{"formula": "CoIrSi₂", "sg": "P2₁, #4", "case": "neutral missing Ir atom, 32-atom cell, from the pure elements", "xc": "RPBE", "remark": "doubtful: it includes the strain energy of another functional's geometry", "formation enthalpy [eV]": 1.0}